{"formula": "ScPd12Sn3", "sg": "P4/mmm", "xc": "r2SCAN-L", "remark": "doubtful: the average over energy may be far from the value at the Fermi level itself, and can even change the other way", "density of states within about 0.4 eV of the Fermi level [states/eV per atom]": 0.400}
{"formula": "L12 Pt3Ag", "xc": "AM05+SOC", "density of states within about 0.4 eV of the Fermi level [states/eV per atom]": 0.944}
{"formula": "Pt2Al3", "sg": "P-3m1", "case": "gallium at the aluminum position (GaAl) (6-fold site), 1 out of 27", "xc": "BEEF-vdW", "density of states within about 0.4 eV of the Fermi level [states/eV per atom]": 0.205}
{"formula": "Ta2Pt2Se5Te3", "sg": "P3m1", "case": "phosphorus at the selenium position (PSe) (site 5 of 5), 1 out of 20", "xc": "r2SCAN+D3(BJ)", "density of states within about 0.4 eV of the Fermi level [states/eV per atom]": 0.384}
{"formula": "MoPt4", "sg": "C2/m", "xc": "DFT (r2SCAN)", "density of states within about 0.4 eV of the Fermi level [states/eV per atom]": 0.868}
{"formula": "NbW2Mo", "sg": "Immm", "xc": "DFT (LDA)", "density of states within about 0.4 eV of the Fermi level [states/eV per atom]": 0.471}
{"formula": "YRuIrSi2", "sg": "I-4m2", "xc": "DFT (r2SCAN)", "density of states within about 0.4 eV of the Fermi level [states/eV per atom]": 0.325}
{"formula": "Y2PtGa8", "sg": "P4/mmm", "case": "neutral gallium monovacancy (VGa) (site 2 of 3), supercell size: 33 atoms", "xc": "DFT (r2SCAN)", "density of states within about 0.4 eV of the Fermi level [states/eV per atom]": 0.324}
{"formula": "Mg6GaSn", "sg": "P4/mmm", "case": "neutral gallium antisite on the magnesium site (GaMg) (next to 8 Mg and 4 Sn), supercell size: 32 atoms", "xc": "vdW-DF3-opt1", "density of states within about 0.4 eV of the Fermi level [states/eV per atom]": 0.381}
{"formula": "YSc3Cu4", "sg": "P4/mmm", "case": "niobium at the scandium position (NbSc) (site 3 of 3), 1 out of 12", "xc": "r2SCAN+SOC", "remark": "doubtful: the average over energy may be far from the value at the Fermi level itself, and can even change the other way", "density of states within about 0.4 eV of the Fermi level [states/eV per atom]": 0.717}
{"formula": "Sr2MnNi3Ge4", "sg": "C222", "case": "silver at the nickel position (AgNi) (5-fold site), 1 out of 9", "xc": "DFT (r2SCAN)", "density of states within about 0.4 eV of the Fermi level [states/eV per atom]": 0.536, "spin polarisation near the Fermi level [%]": 2.26, "net spin moment of the cell [μB]": 10.12, "largest spin moment on one atom [μB]": 3.770}
{"formula": "Zr4AlC3", "sg": "P63/mmc", "case": "neutral C vacancy (site 2 of 2), 48-atom cell", "xc": "hybrid DFT (HSE06)", "density of states within about 0.4 eV of the Fermi level [states/eV per atom]": 0.239}
{"formula": "FeCo2Ga", "sg": "Fm-3m", "case": "iridium at the cobalt position (IrCo), 1 out of 16", "xc": "SOGGA", "density of states within about 0.4 eV of the Fermi level [states/eV per atom]": 0.524, "spin polarisation near the Fermi level [%]": -17.58, "net spin moment of the cell [μB]": 39.87, "largest spin moment on one atom [μB]": 2.757}
{"formula": "AgCu3Al2", "sg": "P3m1", "xc": "hybrid DFT (HSE06)", "density of states within about 0.4 eV of the Fermi level [states/eV per atom]": 0.236}
{"formula": "In3PSb2", "sg": "P-3m1", "case": "Ge substituting for P, 1 in 4", "xc": "hybrid DFT (HSE06)", "density of states within about 0.4 eV of the Fermi level [states/eV per atom]": 0.423}
{"formula": "IrB (iridium monoboride)", "sg": "P-6m2", "case": "chlorine at the boron position (ClB), 1 out of 18", "xc": "HSE12", "density of states within about 0.4 eV of the Fermi level [states/eV per atom]": 0.165}
{"formula": "YZr2Zn", "sg": "P4mm", "case": "neutral yttrium monovacancy (VY), supercell size: 32 atoms", "xc": "hybrid DFT (HSE06)", "density of states within about 0.4 eV of the Fermi level [states/eV per atom]": 0.711}
{"formula": "A15 Nb3Si", "sg": "Pm-3n", "case": "arsenic at the silicon position (AsSi), 1 out of 8", "xc": "HSE12s", "density of states within about 0.4 eV of the Fermi level [states/eV per atom]": 0.863}
{"formula": "V2SnO6", "sg": "P-31m", "case": "neutral Sn interstitial, 27-atom cell", "xc": "PBEsol+SOC", "density of states within about 0.4 eV of the Fermi level [states/eV per atom]": 0.485, "largest orbital moment on one atom, in size [μB]": 0.018}
{"formula": "Ni2In3", "sg": "P-3m1", "case": "cadmium at the nickel position (CdNi), 1 out of 12", "xc": "HSE12s", "density of states within about 0.4 eV of the Fermi level [states/eV per atom]": 0.238}
{"formula": "Mn2FeCo", "sg": "Pmm2", "case": "chromium at the iron position (CrFe), 1 out of 8", "xc": "DFT (LDA)", "density of states within about 0.4 eV of the Fermi level [states/eV per atom]": 1.232}
{"formula": "D019 Ti3In", "sg": "P63/mmc", "case": "Au substituting for In, 1 in 6", "xc": "DFT (r2SCAN)", "density of states within about 0.4 eV of the Fermi level [states/eV per atom]": 1.191}
{"formula": "ordered Mg0.5Zn0.5La", "sg": "P4/mmm", "case": "zirconium at the lanthanum position (ZrLa), 1 out of 16", "xc": "DFT-PBEsol", "density of states within about 0.4 eV of the Fermi level [states/eV per atom]": 0.928}
{"formula": "Cd2SnSiAs4", "sg": "I-42m", "xc": "DFT-PBEsol", "density of states within about 0.4 eV of the Fermi level [states/eV per atom]": 0.156}
{"formula": "Y8GaTe4S3", "sg": "R-3m", "xc": "hybrid DFT (HSE06)", "density of states within about 0.4 eV of the Fermi level [states/eV per atom]": 0.307}
{"formula": "WIrO6", "sg": "Fm-3m", "xc": "HSE12s", "density of states within about 0.4 eV of the Fermi level [states/eV per atom]": 0.472}
{"formula": "Ir2Co5Ni3", "sg": "Cm", "case": "neutral iridium monovacancy (VIr) (next to 4 Co, 3 Ir and 5 Ni), supercell size: 30 atoms", "xc": "DFT-PBEsol", "density of states within about 0.4 eV of the Fermi level [states/eV per atom]": 1.242, "spin polarisation near the Fermi level [%]": -32.42, "net spin moment of the cell [μB]": 31.5, "largest spin moment on one atom [μB]": 1.765}
{"formula": "Nb2Ni7", "sg": "C2/m", "case": "V substituting for Nb, 25% V", "xc": "optB88-vdW", "density of states within about 0.4 eV of the Fermi level [states/eV per atom]": 0.957}
{"formula": "Ti6VMoC4", "sg": "R3m", "xc": "DFT-PBEsol", "density of states within about 0.4 eV of the Fermi level [states/eV per atom]": 0.749}
{"formula": "TiAl2", "sg": "I41/amd", "case": "Ni substituting for Ti, 1 in 8", "xc": "DFT (r2SCAN)", "density of states within about 0.4 eV of the Fermi level [states/eV per atom]": 0.440}
{"formula": "ZrNi3Ge2Si2", "sg": "Pm", "case": "neutral silicon antisite on the germanium site (SiGe) (6-fold site), supercell size: 32 atoms", "xc": "DFT-PBEsol", "density of states within about 0.4 eV of the Fermi level [states/eV per atom]": 0.433}
{"formula": "RhPtO2", "sg": "R-3m", "xc": "hybrid DFT (HSE06)", "density of states within about 0.4 eV of the Fermi level [states/eV per atom]": 0.072}